## dissociation of adsorbed CH3CH2OH into adsorbed CH3CHOH and H on CH2CHCHCH2-precovered Ru(0001) (2.0 CH2CHCHCH2 per nm²), in-plane cell area 1.02 nm²
optB88-vdW//rev-vdW-DF2 results
remark: not checked against measurements
reaction energy (each species adsorbed separately): -0.10 eV

## SiFN(CH3)2* → SiN(CH3)2* + F* on Si-terminated ZrSi2(021) (c < a < b)
RPBE//rev-vdW-DF2 results
remark: not checked against measurements
reaction energy (each species adsorbed separately): -0.40 eV

## elementary step SiBrCl2* + * → SiBrCl* + Cl* on Mo5Si3(110) with Si termination
optB88-vdW//rev-vdW-DF2 results
remark: not checked against measurements
reaction energy (each species adsorbed separately): -0.85 eV

## reaction EtCpH* → (EtCp)* + H* on Al-terminated NiAl(100), EtCpH: 1-ethylcyclopentadiene
RPBE//rev-vdW-DF2 results
remark: not checked against measurements
reaction energy (each species adsorbed separately): -0.24 eV

## the reaction H2O* + O* → 2 OH* on Al/Co-terminated CoAl(110) precovered with 6.6 AlCl per nm², 0.91 nm² cell
RPBE//rev-vdW-DF2 results
remark: not checked against measurements; an adsorbed state may be short-lived
reaction energy (each species adsorbed separately): -0.16 eV

## hydroxylated monoclinic HfO2(-111) with 2.3 terminal and 2.3 bridging OH/nm², reaction Co(CO)3(NO) → Co(CO)2(NO)* + CO (neutral ligand's displacement), A = 1.31 nm² per surface cell
RPBE//r2SCAN+rVV10 results
remark: not checked against measurements
reaction energy (from the separated reactants to the separated products): 1.36 eV
reaction energy (from the separated reactants to the adsorbed products, before desorption): 1.66 eV
desorption energy of the gaseous product: -0.30 eV

## reaction AlH(N(CH3)2)2* → Al(N(CH3)2)2* + H* on Al-terminated D023-ZrAl3(110)
optB88-vdW//rev-vdW-DF2 results
remark: this method puts whole depositions too far uphill
reaction energy (each species adsorbed separately): 0.24 eV

## the reaction CH2C* → CHC* + H* on Al/Ru-terminated RuAl(110)
r2SCAN+rVV10//rev-vdW-DF2 results
remark: not checked against measurements; the slab's lower magnetic state isn't used
reaction energy (each species adsorbed separately): -0.23 eV

## otherwise clean GaAs(001) with the β2(2×4) reconstruction, reaction SH* → S* + H* (decomposition of an adsorbed fragment; the group's H moves to a surface As atom that is three or more bonds from its site, and its S atom bonds to a surface Ga atom that is two bonds from its site) at a threefold atom at the trench's edge and the dimer atom that it bears (Ga-SH and As-H), A = 2.55 nm² per surface cell
r2SCAN+rVV10 results
remark: not checked against measurements
reaction energy: 0.70 eV

## *Si3H8 decomposition to *SiH3SiH2 + *SiH3 over the Si-terminated (10-12) facet of TaSi2 already covered by 7.9 Br adatoms per nm², in-plane cell area 1.53 nm²
RPBE//rev-vdW-DF2 results
remark: not checked against measurements; the surface itself rearranges; an adsorbed state may be short-lived; it may split as it lands; the layer has a lower arrangement that the search missed; may include a further rebuilding of the surface
reaction energy (each species adsorbed separately): 2.61 eV

## the reaction Al(Me-amd)(CH3)* → Al(Me-amd)* + CH3* on Al/Cu-terminated η2-CuAl(001) (axes b < c < a), Me-amd: N,N'-dimethylacetamidinate
optB88-vdW//rev-vdW-DF2 results
remark: this method puts whole depositions too far uphill
reaction energy (each species adsorbed separately): 0.71 eV

## reaction CoCl2* + Si* → CoCl* + SiCl* on Co/Si-terminated CoSi2(110)
rev-vdW-DF2 results
remark: this method puts whole depositions too far uphill
reaction energy (each species adsorbed separately): -1.29 eV